According to HSE06, Ti on the Al site in ordered In0.5Al0.5O [R-3m, #166] (site fraction 1/7) (remark: doubtful: it includes the strain energy of another functional's geometry) has a substitution energy of 0.02 eV.
At the r2SCAN-L level, HITeZr [R3m, #160] shows an effective mass of electrons of 0.71 mₑ.
At the optB86b-vdW level, Ta on the Nb site in NbPd2Pt5 [I4/mmm, #139] (site fraction 1/5) (remark: doubtful: it includes the strain energy of another functional's geometry) shows a substitution energy of -0.35 eV.
According to evGW0@PBEsol, a neutral As-on-Sb antisite defect in ordered In0.25Al0.75As0.75Sb0.25 [P3m1, #156] (32-atom supercell) has a calculated max. energy gap near EF of 1.208 eV and a calculated energy separation between the highest filled and lowest empty states of 1.208 eV.
According to HSE06, a neutral Nb-on-Fe antisite defect in Fe2Nb2Y [I4/mmm, #139] (25-atom simulation cell, with respect to the elemental phases) (remark: doubtful: it includes the strain energy of another functional's geometry) has an E_f of 0.29 eV.
At the optB88-vdW level, a neutral Sc monovacancy in AgScSe2 [P-421m, #113] (32-atom simulation cell, with respect to the elemental phases) shows an E_f of 5.83 eV.
At the HSE06 level, AlPd2Sr [Pmmn, #59] (remark: doubtful: it includes the strain energy of another functional's geometry) shows an E_f of -0.90 eV/atom.
According to PBEsol, O6TiV3 [R3, #146] has a density of states within about 0.4 eV of the Fermi energy of 0.562 states/eV per atom, a spin polarization around the Fermi energy of 41.09 % and a maximum atom-resolved spin moment of 1.116 Bohr magnetons.
According to HSE06, the (010) surface of GeS2 [Fdd2] (15.0 Å film) has a calculated Eg^dir of 2.735 eV.
According to PET-OMat-S (machine-learned potential), Fe2Ni7 [P-31m, #162] (remark: without LO-TO splitting) has a highest-frequency Γ mode without LO–TO splitting of 282 cm-1.
At the LDA level, the (001) surface of pyrite-type FeTe2 [Pa-3] (12.4 Å film) shows a surface energy per unit area of 1.07 J/m^2.
According to PBEsol, Bi on the Mg site in Mg2MnS8Sc3 [R-3m, #166] (site fraction 1/4) has a density of states within about 0.4 eV of the Fermi energy of 0.142 states/eV per atom, a spin polarization around the Fermi energy of 82.64 %, a net μ_spin per cell of 9 Bohr magnetons and a maximum atom-resolved spin moment of 4.084 Bohr magnetons.
At the PBEsol level, F substituting for N (site 6 of 6) in Hf4Zr3CN6 [Cm] (1 in 18) shows a substitution energy of 0.56 eV.
According to r²SCAN, a neutral Ge monovacancy (6-fold site) in CoGe2Pt [P21/m, #11] (32-atom supercell) has a density of states within about 0.4 eV of the Fermi energy of 0.419 states/eV per atom.
At the rVV10 level, GePbSe3Sn2Te [Amm2, #38] shows an E_f of -0.36 eV/atom.
According to r2SCAN+SOC, a PdS2V(11-20) slab [P-6m2, #187] (d_slab = 9.2 Å) (remark: doubtful: it includes the strain energy of another functional's geometry) has a surface energy per unit area of 1.06 J/m^2.